r²SCAN+rVV10 with HSE06 band edges gives the BaSnO3(100) (Pm-3m)/CsAu(100) (Pm-3m) heterointerface, coincidence cell 2 a valence band offset ΔEv (positive if lower in CsAu) of -1.47 eV and a conduction band offset ΔEc (positive if lower in CsAu) of 0.0429 eV. r²SCAN+rVV10 with HSE06 band edges gives the GaP(100) (F-43m)/Sb2Se3(100) (Pnma) heterointerface a valence band offset ΔEv (positive if lower in Sb2Se3) of -0.411 eV and a conduction band offset ΔEc (positive if lower in Sb2Se3) of 0.460 eV. r²SCAN+rVV10 with HSE06 band edges gives Fd-3m ZnAl2S4(111) on R-3m Bi2Se3(0001) a valence band offset ΔEv (positive if lower in Bi2Se3) of 0.260 eV and a conduction band offset ΔEc (positive if lower in Bi2Se3) of 3.45 eV. r²SCAN+rVV10 with HSE06 band edges predicts that the ScAlN2(100) (Pmc2_1) [wurtzite (11-20)]/CaCO3(10-11) (R-3c) heterointerface has a valence band offset ΔEv (positive if lower in CaCO3) of 1.93 eV and a conduction band offset ΔEc (positive if lower in CaCO3) of -0.995 eV.